Simulation summary

With MACE-MPA-0 (machine-learned potential), we obtain for Na2CdSnSe4 in I-4 a volume of 31.6 Å³/atom.
With PET-OMAD-S (machine-learned potential), we obtain for Li5Cu3 in P4/mmm an elastic tensor component C44 of 17.25 GPa, a VRH Poisson's ratio of 0.327, a polycrystalline longitudinal sound velocity of 3.962 km/s, a transverse acoustic velocity vT in polycrystalline form of 2.010 km/s and a Debye temperature (elastic) of 280.2 K.
With PET-OMat-S (machine-learned potential), we obtain for Hf3Zn in P4/mmm an E_f of -0.12 eV/atom.
With DFT (r2SCAN), we obtain for NbCu in P4/mmm a basal-plane ρλ of 4.750 10⁻¹⁶ Ω m² and a ρλ along the c-axis of 11.48 10⁻¹⁶ Ω m².
With DFT-PBEsol, we obtain for HfNb5 in C2/m a Debye temperature (elastic) of 228.7 K.
Calculations on NbWAl in Cmcm with PET-OMat-S (machine-learned potential) (remark: without LO-TO splitting) yield a highest optical phonon frequency at Γ of 334 1/cm.
Calculations on Ca4Ir2InGaN2 in I4/mmm with DFT-PBEsol yield a volume of 18.9 Å³/atom.
With DFT-PBEsol, we obtain for NaCuCdS2 in P3m1 a volume of 19.7 Å³/atom.
With DFT-PBEsol, we obtain for MgSnAsSb in R3m an E_f of -0.19 eV/atom.
With DFT-PBEsol, we obtain for ScAlN2 in P4/mmm (remark: without LO-TO splitting) a highest optical phonon frequency at Γ of 630 1/cm.
Calculations on cotunnite-type strontium hydride with hybrid DFT (HSE06) yield a calculated smallest valence-to-conduction band gap at the same k-point of 4.920 eV.
Calculations on ordered PbGe0.25Sn0.75 in P-43m with PET-OMat-S (machine-learned potential) yield an E_f of 0.19 eV/atom.